DFT results

formula	space group	functional	lead of the best altermagnetic order over the best other [meV per magnetic atom]
Yb2MnFeO6	P21/c	r²SCAN	-40.1
Y<sub>4</sub>MnFe<sub>2</sub>AlO<sub>12</sub>	P2<sub>1</sub>/c	r²SCAN	0.0
Sr2RuO5	Pnma	r²SCAN	-12.3
BaCu2O3	I41/amd	r2SCAN+U	-4.8
monoclinic MoPO4·H2O	C2/c	r²SCAN	-1.2
Bi2RuO5	P21/c	r²SCAN	-111.7
Cu2MoO5	P21/c	r2SCAN+U	-1.6
bismuth ruthenium oxide BiRuO<sub>4</sub>	P2<sub>1</sub>	r²SCAN	-3.3
cesium silver cobalt fluoride CsAgCoF<sub>6</sub>	P-1	r2SCAN+U	-12.9
Sr<sub>2</sub>N<sub>2</sub>S	P4<sub>2</sub>/mmc	r²SCAN	-8.0
bismuth manganese iron oxide Bi<sub>2</sub>MnFeO<sub>6</sub>	P1	r²SCAN	-39.1
copper zinc oxide Cu<sub>2</sub>ZnO<sub>3</sub>	F222	r2SCAN+U	-2.1
NiTeO<sub>4</sub>	P-42<sub>1</sub>m	r2SCAN+U	-7.6
iron aluminum silicide Fe<sub>2</sub>Al<sub>3</sub>Si	Fd-3m	r²SCAN	-25.4
CuMnTeO<sub>4</sub>F<sub>2</sub>	Pna2<sub>1</sub>	r2SCAN+U	-8.1
LiCr<sub>2</sub>NbVO<sub>8</sub>	Cc	r2SCAN+U	0.0